| Crystal | Symmetry | Theory | Remark | ΔE_f [eV atom⁻¹] |
|---|---|---|---|---|
| Mn2FeNi9 | P-3m1 | MACE-MPA-0 (machine-learned potential) | - | -0.12 |
| hexagonal AgYAs | P-6m2, #187 | r²SCAN | - | -0.79 |
| orthorhombic Ti4N | Cmmm, #65 | PET-OMat-S (machine-learned potential) | - | -0.77 |
| In2TeS | R3m | LDA | - | -0.38 |
| orthorhombic Ni2InCa2 | Immm, #71 | r²SCAN | - | -0.26 |
| trigonal MgCd3S2Se2 | P3m1, #156 | PET-OMat-S (machine-learned potential) | - | -0.79 |
| BeZn2STe2 | P63mc | PET-OMAD-S (machine-learned potential) | - | -0.50 |
| trigonal VSc3P4 | P3m1, #156 | PET-OMat-S (machine-learned potential) | - | -1.21 |
| triclinic Au4Se4Br3Cl | P1, #1 | PET-OMAD-S+D3(BJ) (machine-learned potential) | - | -0.13 |
| tetragonal GaTaHf | P4/nmm, #129 | PBEsol | - | -0.37 |
| MgAs2 | Pna21 | LDA | doubtful: it includes the strain energy of another functional's geometry | -0.24 |
| orthorhombic LiV3 | Cmmm, #65 | r²SCAN | - | 0.19 |
| Mn2RuC6As6 | P-31m | HSE06 | - | 1.21 |
| tetragonal Sn2InAu | P4mm, #99 | HSE06 | - | 0.02 |
| tetragonal AgPtTi | I4mm, #107 | LDA | - | -0.54 |
| tetragonal NbVCN | P4/nmm, #129 | PBEsol | - | -0.84 |
| tetragonal RhAu3Hf2 | P4mm, #99 | MACE-MPA-0 (machine-learned potential) | - | -0.68 |
| tetragonal PdCo2FeN | P4/mmm, #123 | OFR2 | - | -0.13 |
| LaMn2GeSi | I4mm | HSE06 | doubtful | -0.60 |
| tetragonal Ga2CuPdCa | I-4m2, #119 | SCAN | doubtful: it includes the strain energy of another functional's geometry | -0.57 |
| Na2KPdCl5F | Cm | SevenNet-l3i5 (machine-learned potential) | - | -1.43 |
| Sn7C3 | Imm2 | LDA | doubtful: it includes the strain energy of another functional's geometry | 0.67 |
| tetragonal Al3Pt4Ti | I4/mmm, #139 | rVV10 | - | -0.89 |
| hexagonal HfScN2 | P6_3/mmc, #194 | r²SCAN | - | -2.04 |
| tetragonal RbLi2PS4 | I-42m, #121 | r2SCAN+SOC | - | -1.13 |
| TlPbGaH6 | P3m1 | r²SCAN | - | 0.28 |
| Mg2Sc2Rh3 | R-3m | PBEsol | - | -0.64 |
| trigonal Bi2Sn2STe4 | P-3m1, #164 | LAK | doubtful: it includes the strain energy of another functional's geometry | -0.17 |
| Al2SnGeSe3S | Cm | r²SCAN | - | -0.64 |
| Rb2CrCl4 | I4/mmm | r2SCAN+rVV10 | - | -1.98 |
| monoclinic Si4Ge2SnC | Cm, #8 | LDA | - | 0.41 |
| tetragonal HgMgLi2Sb2 | P-4m2, #115 | PBEsol | - | -0.42 |